Calculated properties

- BiGeO6PbTa [F-43m, No. 216]: PBE E_form -1.38 eV per atom
- Ag3Cu3Sn2 [Pmm2, No. 25]: PW91 (remark: doubtful: it includes the strain energy of another functional's geometry) E_form 0.08 eV per atom
- Ga2InN3 [P3m1, No. 156]: PBE E_form -0.18 eV per atom
- Al5CuNbTi [P4/mmm, No. 123]: PBEsol E_form -0.27 eV per atom
- Ge4SeTe3 [C2/m, No. 12]: PBEsol E_form -0.13 eV per atom
- N3Sc2Y [C2/m, No. 12]: LDA E_form -2.19 eV per atom
- InSbSeTe2 [R3m]: SevenNet-l3i5 (machine-learned potential) (remark: doubtful: it includes the strain energy of another functional's geometry) E_form -0.25 eV per atom
- AlGa2N4Y [Pm, No. 6]: MACE-MPA-0 (machine-learned potential) E_form -0.88 eV per atom
- AlInMgO4 [R3m, No. 160]: LDA (remark: doubtful: it includes the strain energy of another functional's geometry) E_form -2.86 eV per atom
- O6SnSrTi2 [P4/mmm, No. 123]: r2SCAN E_form -2.94 eV per atom
- O8Si2SnTi [Pmmn, No. 59]: PBE E_form -2.37 eV per atom
- Al2La2MnRh [P21/m, No. 11]: PBE E_form -0.44 eV per atom